Simulation summary

Crystal; Symmetry; Functional; Result
Ac2CuGaO6; P4/mmm; r²SCAN; m_h (∥ ab) 0.36 m0
Li₂ScTe₄Y; P2/m; r2SCAN+rVV10; "a-axis hole effective mass 0.37 m0; hole mass along the b-axis 0.40 m0; hole effective mass perpendicular to the ab plane 1.3 m0"